Calculations on a (100) slab of Th2S3-type Ti2O3 (outermost layer O, subsurface Ti, from the bulk band edges) with r²SCAN+U yield a CBM depth below vacuum of 3.75 eV.